## (10$\bar{1}$0) hcp Zn surface [#194], 11.5 Å thick film
PET-OMAD-S (machine-learned potential) results
E$_{surf}$: 0.72 J m-2
expt.: Zn (P63/mmc): mean surface energy = 0.83 J/m² (at melting point)

## (100) tetragonal KLaTi$_2$O$_6$ surface [#121], 11.1 Å thick film
LDA results
remark: doubtful: it includes the strain energy of another functional's geometry
E$_{surf}$: 1.16 J m-2

## CuSi2N3 [Cmc21], (110) surface, 9.5 Å film
PET-MAD-S 1.6 (machine-learned potential) results
E$_{surf}$: 1.68 J m-2

## (111) Cu3Au-type TiZn$_3$ surface, 4.5 Å thick film
PET-MAD-S 1.6 (machine-learned potential) results
E$_{surf}$: 1.47 J m-2

## (001) monoclinic Ru$_3$Co surface [#12], 9.1 Å thick film
PBEsol results
E$_{surf}$: 3.31 J m-2

## (111) cubic Rb$_2$S surface, 4.5 Å thick film
PBE results
E$_{surf}$: 0.15 J m-2

## (0001) hexagonal close-packed Rh surface, 15.2 Å thick film
PET-OMat-S (machine-learned potential) results
E$_{surf}$: 2.03 J m-2

## zinc-blende GaAs [F-43m], (110) surface, 12.2 Å film
PET-MAD-S 1.6 (machine-learned potential) results
E$_{surf}$: 0.67 J m-2
expt.: surface energy = 0.86 J/m² (zinc-blende, (110) face)

## (101) tetragonal MoNi surface [#123], 10.7 Å thick film
SevenNet-0 (machine-learned potential) results
E$_{surf}$: 2.23 J m-2

## rhombohedral Sb [R-3m], (0001) surface, 3.7 Å film
LDA (VWN) results
remark: doubtful: it includes the strain energy of another functional's geometry
E$_{surf}$: 0.34 J m-2

## (110) orthorhombic Sc$_2$Ta$_2$GaAs surface [#22], 6.8 Å thick film
PBE results
E$_{surf}$: 1.79 J m-2

## (11$\bar{2}$0) trigonal Mg$_2$PCl surface [#156], 7.9 Å thick film
PET-MAD-S 1.6 (machine-learned potential) results
E$_{surf}$: 0.68 J m-2